formula & symmetry & system & theory & remark & result \\
\hline
ScHfN$_{2}$ & R-3m & wavelength: 633, thickness: 10 & PBEsol, from the optical spectrum & - & free-carrier plasma frequency ω$_{p}$ 6.80 eV \\
MgS$_{2}$ & Pnnm & - & r2SCAN & - & magnetic moment per atom 0.0 μB per atom \\
TbCoN2 & P4/mmm & - & r2SCAN & 4f moments left out; the magnetic order is undecided & maximum on-site magnetic moment 1.45 μ_B; saturation magnetization 0.00 T; spin polarization ratio at the Fermi energy (absolute value) 0.0 %; energy of the lowest non-ferromagnetic order relative to the ferromagnetic state -5 meV per magnetic atom \\
Cs$_{6}$OSe$_{2}$ & Fm-3m & temperature: 300 & self-consistent phonons (a learned potential corrected by PBEsol, on DFT's structure as the potential relaxed it when warm) & - & minimum static SCPH frequency in the superlattice at 300 K with a PBEsol-corrected potential -11 1/cm; static frequency of the softest cell-doubling phonon at 300 K (SCPH, PBEsol-corrected potential) -9 1/cm; static frequency of the lowest zone-centre optic mode at 300 K from SCPH using a potential corrected to PBEsol -11 1/cm; anharmonicity measure σ^A at 300 K (SCPH, structure relaxed with a PBEsol-corrected MLIP) 0.41; SCPH volume V at T = 300 K using an interatomic potential corrected to PBEsol 38.31 Å3/atom \\